compound	symmetry	case	functional	remark	result
InAs (F-43m) with Sn on 3.12% of the In sites (5.6×10²⁰ cm⁻³)	-	periodic array of neutral dopants, at the undoped r2SCAN+rVV10 lattice, no spin-orbit coupling	DFT-r2SCAN	not checked against measurements	carrier group velocity at the Fermi surface divided by that of the pristine host band, corrected for the array's zone folding 0.96; Bloch character of the unfolded band at the Fermi energy 77 %; Sn character of the band at the Fermi surface 5.1 %; wavefunction weight of the undoped band on the replaced atom at kF 2.0 %
Cl-covered Si(100)-p(2×1) with all dimers doubly occupied (one Cl per dimer Si)	-	Ga atom (in C4H10Ga; bonded to 2 C, and to Cl of the surface) of reacted GaEt3 (split into C4H10ClGa (with Cl from the slab, with no bond to the surface) and C2H5 (on Si)), surface coverage 0.85 nm⁻²	PBEsol ΔSCF on r2SCAN+rVV10 geometries	not checked against measurements; other products may be lower	core-level Ga 2p3/2 binding-energy shift (relative to Ga bonded to 3 C in gaseous GaEt3) -0.22 eV
In2O3(111) (bixbyite, initially clean) + 2.3 H(ads) per nm²	-	1.78 nm² slab cell	rev-vdW-DF2//r2SCAN+rVV10	electrons probably enter the slab's conduction band, so it's sensitive to the cell and method	E_vac(modified) − E_vac(unmodified), each relative to the potential deep in the slab -0.81 eV
Ti(C6H6)2/SiH4 thermal ALD process for TiSi2 on Si-terminated TiSi2(111) (C54 phase)	-	doses: 10 Pa for 2 s then 100 Pa for 10 s, with 5 s purges	a mean-field microkinetic model on rev-vdW-DF2 (worse than guessing on published processes)	this model missed its lab check; the model has no sink for the precursor's carbon, so any that stays limits growth; saturation is unsure, as dense layers rebuild the surface; no growth of TiSi2, with solid SiC favoured; that may be false, as this functional puts deposition too far uphill	net Si growth per cycle at 300 °C 0.00 atoms/nm²; net Ti growth per cycle at 300 °C 0.00 atoms/nm²; net Si growth per cycle at 400 °C 0.00 atoms/nm²; net Ti growth per cycle at 400 °C 0.00 atoms/nm²
an isolated pair of neutral Xe and La atoms	-	lowest electronic state found	scalar-relativistic r2SCAN	-	energy of the highest occupied orbital at an internuclear distance of 0.35 Å -3.61 eV; energy of the highest occupied orbital at an internuclear distance of 0.4 Å -2.28 eV; energy of the highest occupied orbital at an internuclear distance of 0.45 Å -2.18 eV; energy of the highest occupied orbital at an internuclear distance of 0.5 Å -7.57 eV; energy of the highest occupied orbital at an internuclear distance of 0.6 Å -5.71 eV; energy of the highest occupied orbital at an internuclear distance of 0.7 Å -3.83 eV
*CH3CH2CH → *CH3CH2C + *H on the N/Ti-terminated TiN(100) facet	-	-	optB88-vdW//rev-vdW-DF2	the same calculation in rev-vdW-DF2 missed its lab check	activation energy from the adsorbed reactant 0.95 eV
clean GaP(110)	-	reaction Zn (adatom) + Ga (top layer) → Zn (top layer) + Ga (adatom) (an adatom's exchange into the top layer), 1.25 nm² cell	HSE06-D3(BJ)//r2SCAN+rVV10	not checked against measurements	activation energy Ea 1.40 eV; reverse barrier from an intermediate 1.45 eV
borophosphosilicate glass with three B and two P to 14 Si (modelled as Si28B6P4O75)	-	reaction B-O + H2O → B-OH + H-O of one molecule with one B-O bond, at one 1.36 Å bond picked for a low transition state, with the attacked B bonded to 3 O, and the leaving O to 1 B and 1 Si at an angle of 160° to the bond	r2SCAN+rVV10	this method missed its lab check on reaction energies; the glass is a bond-switching model	E(product) − E(empty glass) − E(free molecule) -0.75 eV
amorphous InGaZnO4 (cooled at 3 K/ps)	-	O atom (bonded to 3 In at 2.09 to 2.11 Å), defect-free, quenched sample 8	HSE06 on r2SCAN geometries	such values missed their lab check; a learned potential made the glass	electric quadrupole coupling constant C_Q of the O-17 nucleus 3.14 MHz
trigonal Te	P3121	As on Te's site	DD-RSH-CAM	this method missed its lab check	highest stable charge state 0.00 e; lower end of the stable charge-state range -1 e
N_O in the W(110)–m-HfO2(010)–W(110) capacitor stack	-	1.5 Å from the outermost electrode layer at interface 1, site with 1 Hf + 2 W nearest neighbours, areal density 9.4×10¹³ cm⁻²	DFT-HSE06	one site in one model; the defect moves or rebonds away from this site; includes a wider rearrangement of the stack; only its sign was checked against measurements	ΔΦe, positive for increasing effective work function 0.07 eV
amorphous multicomponent oxide with In, Ga and Zn cations in a mole ratio of 1:1:4	-	O atom (neighbours In at 2.05 Å (which has 4 O), In at 2.25 Å (6 O), In at 2.27 Å (6 O), Zn at 2.28 Å (4 O); 1.96 Å from the defect) at an O vacancy (charge +2; the missing O was bonded to 1 In and 3 Zn; nearest metals Zn at 1.9 Å, Zn at 2.1 Å, In at 2.2 Å, Zn at 2.5 Å and Zn at 3.6 Å)	HSE06 on r2SCAN geometries	such values missed their lab check; a learned potential made the glass	electric quadrupole coupling constant C_Q of the O-17 nucleus 2.79 MHz; ηQ 0.76
SiHMe3 adsorbed on AlN(0001), with NH2 on three in four of the top Al atoms and NH3 on the rest	-	molecular adsorbate, areal density 1.00 nm⁻²	ωB97M-V//r2SCAN+rVV10	not checked against measurements; the slab has an unscreened polarization field	adsorbate binding energy Eb (more negative = stronger binding) -0.41 eV
HfCl3(PH3)⁺ + Cl + 2e⁻ channel in electron ionization of gaseous HfCl4(PH3)	-	-	B2GP-PLYP-D3(BJ)//ωB97X-D3(BJ)	not checked against measurements	thermochemical reaction threshold ΔE(0 K) 11.18 eV
amorphous SiO2 with 4.1 OH/nm²	-	bis(ethylcyclopentadienyl)ruthenium adsorbed on a full inhibitor layer of pivalic acid (bound by tBuCOOH + OH* → C5H9O2* + H2O; 2.8 per nm²), in-plane cell area 1.45 nm²	transition-state theory on optB88-vdW//r2SCAN+rVV10	not checked against measurements; one patch of a glass that a learned potential made; the slab has a lower form; with estimated vibrations	Ea(molecular desorption, 250 °C) in the Arrhenius rate law 0.83 eV; log10 of the molecular desorption rate constant in s⁻¹ at 150 °C 8.3; log10 of the molecular desorption rate constant in s⁻¹ at 250 °C 10.2; log10 of the molecular desorption rate constant in s⁻¹ at 350 °C 11.5
Ti(N(CH3)2)2Cp adsorbed on Al-terminated Al3Ti(110)	-	-	rev-vdW-DF2	-	shortest Ti–Al bond length between adsorbate and surface 3.02 Å; d_min(Ti_ads-Ti_surf) 3.07 Å; shortest N–Al bond length between adsorbate and surface 1.97 Å; d(Ti–N) in the adsorbate 2.28 Å; longest C-N bond length in the adsorbate 1.48 Å; longest Ti-C bond length in the adsorbate 2.41 Å